Formula & Symmetry & System & Functional & Result \\
\hline
ordered Zr0.5Hf0.5C & P-6m2 & - & GGA-PBEsol & phonon resistivity ρ_ph perpendicular to c at room temperature 14.28 micro-ohm cm; ρ_ph(300 K) along c 10.50 micro-ohm cm; electron-phonon coupling parameter 0.222; average distance an electron travels between collisions at room temperature 19.16 nm \\
rhombohedral Al4C3 & - & +1.6% uniaxial strain along [0001] & r²SCAN & strain energy per atom 3.338 meV atom⁻¹; uniaxial tensile stress (negative in compression) 5.801 GPa \\
scheelite-type HfSiO4 & I41/a & - & GGA-PBEsol & elastic stiffness coefficient c33 369.1 GPa; elastic stiffness coefficient c44 101.6 GPa; Hill-averaged Poisson ratio 0.299; polycrystalline P-wave velocity 7.297 km s⁻¹; aggregate shear-wave velocity V_S 3.906 km s⁻¹; θ_D^el 611.3 K \\
Tl2NaRhF6 & Fm-3m & - & LDA (VWN) & computed smallest direct gap 1.570 eV \\